MoNiAl (P-6m2); hybrid DFT (HSE06) (remark: doubtful); G_VRH: 85.47 GPa; aggregate Young's modulus Y (VRH): 218.3 GPa; single-crystal elastic constant C11: 266.2 GPa; single-crystal elastic constant C12: 122.0 GPa; single-crystal elastic constant C13: 91.57 GPa; single-crystal elastic constant C33: 330.5 GPa
SnSi5C6 (P-4m2); PET-OMat-S (machine-learned potential); G_VRH: 155.7 GPa; aggregate Young's modulus Y (VRH): 366.4 GPa; single-crystal elastic constant C11: 432.7 GPa; single-crystal elastic constant C12: 21.00 GPa; single-crystal elastic constant C13: 113.9 GPa; single-crystal elastic constant C33: 337.4 GPa
Ba2LuO3Cl (P4/nmm); MACE-MPA-0 (machine-learned potential); G_VRH: 31.17 GPa; aggregate Young's modulus Y (VRH): 79.81 GPa; single-crystal elastic constant C11: 115.0 GPa; single-crystal elastic constant C12: 59.83 GPa; single-crystal elastic constant C13: 35.14 GPa; single-crystal elastic constant C33: 76.32 GPa
PbSi7C8 (P-4m2); PET-OMAD-S+D3(BJ) (machine-learned potential); G_VRH: 156.3 GPa; aggregate Young's modulus Y (VRH): 372.5 GPa; single-crystal elastic constant C11: 445.1 GPa; single-crystal elastic constant C12: 29.98 GPa; single-crystal elastic constant C13: 130.2 GPa; single-crystal elastic constant C33: 341.1 GPa